First-principles data

At the DFT-PBEsol level, substitutional I on the Te site (I_Te) in tetragonal CrPd5Te (space group P4/mmm, #123) (on 1 of 4 sublattice sites) (remark: not the ground state) shows a substitution energy of 1.23 eV. At the r²SCAN+rVV10 level, substitutional Hf on the Sc site (Hf_Sc) in monoclinic Li2YScSe4 (space group P2/m, #10) (on 1 of 4 sublattice sites) shows a substitution energy of 1.65 eV. According to DFT-PBEsol, S substituting for O (next to 4 Nd) in Nd2Sn2O7 (space group Fd-3m) (1 in 28) (remark: doubtful: the run may have ended in a false, metastable or unconverged electronic or spin state) has a substitution energy of 5.40 eV. At the MS-PBEl level, substitutional Zn on the Ga site (Zn_Ga) in rhombohedral LaPt4CuGa2 (space group R-3m, #166) (on 1 of 8 sublattice sites) (remark: doubtful: it includes the strain energy of another functional's geometry) shows a substitution energy of 0.66 eV. According to DFT-PBEsol, substitutional Tl on the Al site (Tl_Al) in monoclinic Ti4Al (space group C2/c, #15) (on 1 of 6 sublattice sites) has a substitution energy of 0.85 eV. According to rev-vdW-DF2, substitutional Lu on the Ru site (Lu_Ru) in FeSi-type ruthenium monosilicide (on 1 of 16 sublattice sites) has a substitution energy of 0.67 eV. At the SevenNet-l3i5 (machine-learned potential) level, substitutional La on the Sc site (La_Sc) in orthorhombic ScNiZn4 (space group Pmma, #51) (on 1 of 4 sublattice sites) shows a substitution energy of 0.03 eV. At the PET-OMAD-S (machine-learned potential) level, Li substituting for Cu in Ca4Cu (space group P-1) (1 in 6) (remark: doubtful) shows a substitution energy of 0.41 eV. At the DFT (LDA) level, substitutional Zn on the Mn site (Zn_Mn) in orthorhombic HMnOCl (space group Cmc21, #36) (on 1 of 8 sublattice sites) (remark: doubtful: it includes the strain energy of another functional's geometry) shows a substitution energy of -0.20 eV. At the r²SCAN+rVV10 level, substitutional Sr on the Y site (Sr_Y) in perovskite YGaO3 (on 1 of 8 sublattice sites) shows a substitution energy of 4.70 eV. According to DFT-PBEsol, substitutional Cl on the Te site (Cl_Te) (next to 1 Pt and 2 V) in a sheet of PtV2Te6 (on 1 of 18 sublattice sites) has a substitution energy of -0.76 eV. At the DFT-PBEsol level, Co substituting for Mn in RbMnI3 (space group P63/mmc) (1 in 6) shows a substitution energy of 1.43 eV. At the DFT-HSE06 level, Os substituting for Fe (next to 7 Fe, 3 Ni and 4 P) in Fe2NiP (space group P1) (1 in 16) (remark: doubtful: it includes the strain energy of another functional's geometry) shows a substitution energy of -0.20 eV. According to DFT-HSE06, substitutional N on the O site (N_O) (site 1 of 2) in orthorhombic KSrNb2O6 (space group Cmmm, #65) (on 1 of 18 sublattice sites) has a substitution energy of 2.95 eV. At the AM05 level, Mn substituting for Cu in Cu2HgSnTe4 (space group I-42m) (1 in 8) (remark: doubtful: it includes the strain energy of another functional's geometry) shows a substitution energy of 0.52 eV. According to DFT (LDA), substitutional Se on the B site (Se_B) in tetragonal ditungsten boride (space group I4/mcm, #140) (on 1 of 8 sublattice sites) has a substitution energy of 3.84 eV.